First-principles data

HSE06 with spin–orbit coupling gives holes in Ba2MgAsP (#36) a thermoelectric power at 600 K and a carrier density of 1e+18 cm⁻³ of 608 μV K⁻¹, a thermoelectric power at 600 K and a carrier density of 1e+19 cm⁻³ of 412 μV K⁻¹, a thermoelectric power at 600 K and a carrier density of 1e+20 cm⁻³ of 234 μV K⁻¹ and a thermoelectric power at 600 K and a carrier density of 1e+21 cm⁻³ of 97 μV K⁻¹. HSE06 with spin–orbit coupling predicts that holes in MgGe2O5 (#2) has a thermoelectric power at 600 K and a carrier density of 1e+18 cm⁻³ of 774 μV K⁻¹, a thermoelectric power at 600 K and a carrier density of 1e+19 cm⁻³ of 576 μV K⁻¹, a thermoelectric power at 600 K and a carrier density of 1e+20 cm⁻³ of 378 μV K⁻¹ and a thermoelectric power at 600 K and a carrier density of 1e+21 cm⁻³ of 185 μV K⁻¹. r²SCAN with spin–orbit coupling gives holes in hexagonal yttrium fluorosulfide a thermoelectric power at 600 K and a carrier density of 1e+18 cm⁻³ of 636 μV K⁻¹, a thermoelectric power at 600 K and a carrier density of 1e+19 cm⁻³ of 438 μV K⁻¹, a thermoelectric power at 600 K and a carrier density of 1e+20 cm⁻³ of 251 μV K⁻¹ and a thermoelectric power at 600 K and a carrier density of 1e+21 cm⁻³ of 87 μV K⁻¹. r²SCAN with spin–orbit coupling predicts that electrons in TiS5 (Cmcm) (remark: The undoped crystal's own electrons and holes change the coefficient by 10 μV/K or more up to 10¹⁹ per cm³ at 300 K, up to 10²⁰ at 600 K and up to 10²⁰ at 900 K, and the second set's often at heavier doping and lower temperature too. Those values hang on the gap, and on giving electrons and holes the same relaxation time. r2SCAN usually makes a gap too narrow. HSE06 gives these bands a gap of 0.06 eV) has a thermoelectric power at 600 K and a carrier density of 1e+18 cm⁻³ of -17 μV K⁻¹, a thermoelectric power at 600 K and a carrier density of 1e+19 cm⁻³ of -54 μV K⁻¹, a thermoelectric power at 600 K and a carrier density of 1e+20 cm⁻³ of -99 μV K⁻¹ and a thermoelectric power at 600 K and a carrier density of 1e+21 cm⁻³ of -42 μV K⁻¹. HSE06 with spin–orbit coupling gives holes in Cu2CdSiTe2Se2 (#42) a thermoelectric power at 600 K and a carrier density of 1e+18 cm⁻³ of 557 μV K⁻¹, a thermoelectric power at 600 K and a carrier density of 1e+19 cm⁻³ of 364 μV K⁻¹, a thermoelectric power at 600 K and a carrier density of 1e+20 cm⁻³ of 205 μV K⁻¹ and a thermoelectric power at 600 K and a carrier density of 1e+21 cm⁻³ of 105 μV K⁻¹. r²SCAN with spin–orbit coupling predicts that negative charge carriers (e⁻) in Mg7SiN6 (#72) has a thermoelectric power at 600 K and a carrier density of 1e+18 cm⁻³ of -421 μV K⁻¹, a thermoelectric power at 600 K and a carrier density of 1e+19 cm⁻³ of -229 μV K⁻¹ and a thermoelectric power at 600 K and a carrier density of 1e+20 cm⁻³ of -81 μV K⁻¹. HSE06 with spin–orbit coupling gives holes in ZnGa2Te2S2 (#1) a thermoelectric power at 600 K and a carrier density of 1e+18 cm⁻³ of 617 μV K⁻¹, a thermoelectric power at 600 K and a carrier density of 1e+19 cm⁻³ of 419 μV K⁻¹, a thermoelectric power at 600 K and a carrier density of 1e+20 cm⁻³ of 231 μV K⁻¹ and a thermoelectric power at 600 K and a carrier density of 1e+21 cm⁻³ of 92 μV K⁻¹. r²SCAN with spin–orbit coupling predicts that negative charge carriers (e⁻) in Li4NCl (#166) has a thermoelectric power at 600 K and a carrier density of 1e+18 cm⁻³ of -578 μV K⁻¹, a thermoelectric power at 600 K and a carrier density of 1e+19 cm⁻³ of -381 μV K⁻¹, a thermoelectric power at 600 K and a carrier density of 1e+20 cm⁻³ of -193 μV K⁻¹ and a thermoelectric power at 600 K and a carrier density of 1e+21 cm⁻³ of -66 μV K⁻¹. HSE06 with spin–orbit coupling gives electrons in Ag2HgSI2 (Cmc21) a thermoelectric power at 600 K and a carrier density of 1e+18 cm⁻³ of -416 μV K⁻¹, a thermoelectric power at 600 K and a carrier density of 1e+19 cm⁻³ of -225 μV K⁻¹ and a thermoelectric power at 600 K and a carrier density of 1e+20 cm⁻³ of -77 μV K⁻¹. r²SCAN with spin–orbit coupling gives holes in SNAS (Sr3Al3NbSi2O14) a thermoelectric power at 600 K and a carrier density of 1e+18 cm⁻³ of 788 μV K⁻¹, a thermoelectric power at 600 K and a carrier density of 1e+19 cm⁻³ of 590 μV K⁻¹, a thermoelectric power at 600 K and a carrier density of 1e+20 cm⁻³ of 391 μV K⁻¹ and a thermoelectric power at 600 K and a carrier density of 1e+21 cm⁻³ of 189 μV K⁻¹. r²SCAN with spin–orbit coupling gives electrons in CsCl-type CsBr (Pm-3m) a thermoelectric power at 600 K and a carrier density of 1e+18 cm⁻³ of -600 μV K⁻¹, a thermoelectric power at 600 K and a carrier density of 1e+19 cm⁻³ of -403 μV K⁻¹, a thermoelectric power at 600 K and a carrier density of 1e+20 cm⁻³ of -212 μV K⁻¹ and a thermoelectric power at 600 K and a carrier density of 1e+21 cm⁻³ of -69 μV K⁻¹. r²SCAN with spin–orbit coupling gives negative charge carriers (e⁻) in Na2MgPb (#194) (remark: The undoped crystal's own electrons and holes change the coefficient by 10 μV/K or more up to 10²⁰ per cm³ at 300 K, up to 10²⁰ at 600 K and up to 10²⁰ at 900 K, and the second set's often at heavier doping and lower temperature too. Those values, of which some even have their sign reversed, hang on the overlap, and on giving electrons and holes the same relaxation time. r2SCAN can close a real gap. HSE06 gives these bands no gap) a thermoelectric power at 600 K and a carrier density of 1e+18 cm⁻³ of -6 μV K⁻¹, a thermoelectric power at 600 K and a carrier density of 1e+19 cm⁻³ of -8 μV K⁻¹, a thermoelectric power at 600 K and a carrier density of 1e+20 cm⁻³ of -29 μV K⁻¹ and a thermoelectric power at 600 K and a carrier density of 1e+21 cm⁻³ of -67 μV K⁻¹.